First-principles data

BSb (boron antimonide) (space group R-3m) was studied in PBEsol, where its DOS within ~0.2 eV of E_F equals 0.069 states/eV per atom.
Ag1 Cu4 Y1 (space group F-43m) was studied in LDA, where its DOS within ~0.2 eV of E_F equals 0.533 states/eV per atom.
C49 titanium disilicide was studied in HSE06, where its DOS within ~0.2 eV of E_F equals 0.200 states/eV per atom.
Within HSE06, ordered Ba0.5Ca0.5N2 (space group C2) (-3% biaxial (001) strain at constant perpendicular cell length) is found to have a DOS within ~0.2 eV of E_F of 0.323 states/eV per atom.
Within HISS+SOC, Ti4AlSiC2 (space group P-6m2) is found to have a DOS within ~0.2 eV of E_F of 0.287 states/eV per atom.
Within LDA, Sb3Se2 (space group R-3m) (-3.6% biaxial strain in the (0001) plane) is found to have a DOS within ~0.2 eV of E_F of 0.526 states/eV per atom and a half-trace of the in-plane stress tensor (compression negative) of -2.660 GPa.
Within HSE06, Ga2 Sb1 Se4 (space group I4/m) is found to have a DOS within ~0.2 eV of E_F of 0.630 states/eV per atom, a G_Hill of 12.09 GPa, a VRH-averaged elastic modulus E of 29.18 GPa, a C11 of 38.28 GPa, a C12 of -4.95 GPa and a C13 of 4.77 GPa.
In2 Pt3 Sr1 (space group P6/mmm) (lattice parameters set to SrPt3Al2 values) was studied in HISS (remark: doubtful), where its DOS within ~0.2 eV of E_F equals 0.253 states/eV per atom.
Within HSE06, Ga1 Ge1 Ni5 (space group P4/mmm) is found to have a DOS within ~0.2 eV of E_F of 0.509 states/eV per atom.
Within AM05, V1 Zn1 Zr2 (space group P4/mmm) is found to have a DOS within ~0.2 eV of E_F of 1.400 states/eV per atom and a Fermi velocity averaged over the Fermi surface of 2.623 10⁵ m/s.
Within PBEsol, AlB2-type ScB2 (space group P6/mmm) (+3% uniaxial strain along [0001]) is found to have a DOS within ~0.2 eV of E_F of 0.327 states/eV per atom, a Fermi velocity averaged over the Fermi surface of 5.999 10⁵ m/s, a strain energy of 9.726 meV per atom and a uniaxial stress (+ tensile, − compressive) of 10.37 GPa.
Within r2SCAN, Au1 Cu1 Pd4 Sn2 (space group Amm2) is found to have a DOS within ~0.2 eV of E_F of 0.422 states/eV per atom.